{"formula": "Al2Ba3Si3", "sg": "P-62m, no. 189", "xc": "GGA-PBE", "calculated bandgap [eV]": 0.00}